{"compound": "PtSi", "space_group": "Pnma", "system": "Cl_Si defect", "method": "r²SCAN", "remark": "not checked against measurements; the crystal distorts easily, so it may depend on the cell", "defect formation energy relative to the lowest-energy Cl site at the Si-rich limit where a native defect becomes spontaneous [eV]": 0.16}